When decomposition of adsorbed RuH₂(PF₃)₃ to adsorbed RuH₂(PF₃)₂ and adsorbed PF₃ on the Ru(0001) surface is calculated with harmonic transition-state theory on RPBE//rev-vdW-DF2 (remark: an earlier saddle may be higher), the log10 of the forward rate constant in s⁻¹ (200 °C) is 10.6, the log10 of the forward rate constant in s⁻¹ (300 °C) is 11.0 and the log10 of the forward rate constant in s⁻¹ (400 °C) is 11.3.